GaRu₄V₃ [#47]; DFT (r2SCAN); computed VBM–CBM gap: 0.0 eV
C₁₀H₁₈AgN₃O₆ [#2]; r²SCAN+rVV10; conduction-band effective mass at 10° from the c axis: 23 m_0
UDy₂Rb₂S₆ [#12]; r²SCAN+rVV10; closest U–S contact distance: 2.71 Å; closest Dy–S contact distance: 2.74 Å; closest Rb–S contact distance: 3.33 Å
C32H24N2O2 [C2]; r²SCAN+rVV10; closest C–H contact distance: 1.08 Å; closest C–O contact distance: 1.23 Å; closest C–N contact distance: 1.36 Å; closest C–C contact distance: 1.38 Å